Compound & Symmetry & Functional & Bulk elastic modulus [GPa] \\
\hline
ordered TiFeCoSn0.5Ge0.5 & P4mm & DFT (r2SCAN) & 163 \\
BaIn2BiSb & P2/m & r2SCAN+rVV10 & 37 \\
AgFe5O8 & P4_332 & r2SCAN+U & 189 \\
Sr2ScO3 & I4mm & DFT (r2SCAN) & 84 \\
Zn2BeWN4 & I-4 & DFT (r2SCAN) & 174 \\
GaNbO4 & I41/a & DFT (r2SCAN) & 221 \\
LiZnScN2 & P3m1 & DFT (r2SCAN) & 164 \\
CuMn3O4 & C2/m & r2SCAN+U & 135 \\
Ag3BiFe4O12 & Im-3 & DFT (r2SCAN) & 194 \\
PrB2O4Cl & P-1 & r2SCAN+rVV10 & 87 \\
ordered ReBr0.5Cl3.5 & P2_1/c & r2SCAN+rVV10 & 15 \\
In3As5F12 & Cc & r2SCAN+rVV10 & 55 \\
C14H6N6Se & P1 & r2SCAN+D4 & 16 \\
Ti3W5Ru2 & P4/mmm & DFT (r2SCAN) & 255 \\
tungsten oxytetrachloride (WOCl4) & I4 & r2SCAN+U+rVV10 & 16 \\
FeO3 & Pm-3m & DFT (r2SCAN) & 138 \\
W2Mo2Mn3 & P6/mmm & DFT (r2SCAN) & 199 \\
Ga4AlAs5 & R3m & DFT (r2SCAN) & 73 \\
sodium antimonate (NaSbO3) & Cmcm & DFT (r2SCAN) & 100 \\
V4BeC4 & I4/m & DFT-PBEsol & 227 \\
MgBeH4 & Pnma & DFT (r2SCAN) & 37 \\
Ta2Ru3 & P2/m & DFT (r2SCAN) & 265 \\
CsBO2 & I4/mcm & DFT (r2SCAN) & 21 \\
orthorhombic aluminum tungstate & - & r2SCAN+U & 53 \\